Calculated properties

Q: What does HSE06 hybrid DFT give for Cd2Zn3S5 (R3m)?
A: The calculated bandgap energy is 2.5 eV.

Q: What does HISS+SOC give for ZnAs2 (zinc diarsenide) (P-3m1) (on the lattice of HgAs2)?
A: The calculated bandgap energy is 0.0 eV.
When unstrained ZnAs2 (P21/c) is measured, the band gap is 0.9 eV (298 K).

Task: estimate the HSE06 hybrid DFT result for Cu2ZnSiS2Te2 (Fmm2).
Answer: calculated bandgap energy 1.0 eV

Task: estimate the HSE06 hybrid DFT result for BaAuZnIn (R3m).
Answer: calculated bandgap energy 0.0 eV